DFT results

According to r2SCAN+rVV10, the reaction [C5H7O2]* + MoCl5 → Cl* + [C5H7O2]MoCl4* at a full inhibitor layer of acetylacetone (enol) (bound by Hacac + OH* → C5H7O2* + H2O; 3.3 per nm²), less one molecule per cell, on amorphous HfO2 with 6.7 OH per nm² (1.19 nm² cell) (remark: its electronic state is in doubt; one patch of a glass that a learned potential made) has a Bader charge of the reacting Hf atom at the transition state of 2.70 e, a Bader charge of the reacting O atom at the transition state of -1.16 e, a Bader charge of the reacting Mo atom at the transition state of 2.10 e and a Bader charge of the reacting Cl atom at the transition state of -0.75 e.